At the HSE06 level, a (010) film of TiNb3Ga2 (about 13 Å thick (on the ordered crystal's own axes), with In for the outermost Ga) shows a work function φ of 4.48 eV. At the revTPSS level, a neutral Sb antisite on the Cd site (SbCd) in ordered Cs0.5K0.5CdSb [P-3m1, no. 164] (24-atom supercell) (remark: doubtful: the moment doesn't fit the electron count, so bands are partly filled on this k-mesh) shows a calculated electronic gap between occupied and empty levels of 0.000 eV.